Simulation summary

## CuAlGeTe4 [I-4], holes
r2SCAN with spin–orbit coupling results
remark: The undoped crystal's own electrons and holes change the coefficient by 10 μV/K or more up to 10¹⁸ per cm³ at 300 K, up to 10¹⁹ at 600 K and up to 10²⁰ at 900 K, and the second set's often at heavier doping and lower temperature too. Those values hang on the gap, and on giving electrons and holes the same relaxation time. r2SCAN usually makes a gap too narrow. HSE06 gives these bands a gap of 0.56 eV
thermopower at 300 K for a doping level of 1e+18 cm⁻³: 304 uV/K
thermopower at 300 K for a doping level of 1e+19 cm⁻³: 192 uV/K
thermopower at 300 K for a doping level of 1e+20 cm⁻³: 104 uV/K
thermopower at 300 K for a doping level of 1e+21 cm⁻³: 44 uV/K

## HoOCl [P4/nmm], holes
r2SCAN with spin–orbit coupling results
thermopower at 300 K for a doping level of 1e+18 cm⁻³: 602 uV/K
thermopower at 300 K for a doping level of 1e+19 cm⁻³: 408 uV/K
thermopower at 300 K for a doping level of 1e+20 cm⁻³: 238 uV/K
thermopower at 300 K for a doping level of 1e+21 cm⁻³: 128 uV/K